Calculated properties

When cleavage through a sheet of Y on Ru sites in the (0001) plane of Ru [P63/mmc] (3.95 Y per nm² or 1 per 4 primitive cells of the plane, neutral cell, cut between atomic planes 2.13 Å apart) is calculated with RPBE on rescaled r²SCAN geometries (remark: not checked against measurements), the relaxed work of separation (both faces together) is 3.30 J/m².

We ran PBEsol on rescaled r²SCAN geometries on cleavage through a sheet of Bi on Mo sites in the (100) plane of Mo [Im-3m] (2.52 Bi per nm² or 1 per 4 primitive cells of the plane, neutral cell, cut between atomic planes 1.58 Å apart) (remark: not checked against measurements; may be of another magnetic state) and found that its relaxed work of separation (both faces together) is 5.27 J/m².

When cleavage fracture on a (111) plane decorated with Mn_Cu substitutional defects in copper [Fm-3m] (Mn areal density 18.09 nm⁻², i.e. 1 per 2D primitive cell, uncharged cell, interlayer spacing 2.06 Å at the cut) is calculated with PBEsol on rescaled r²SCAN geometries (remark: not checked against measurements), the relaxed work of separation (both faces together) is 4.17 J/m².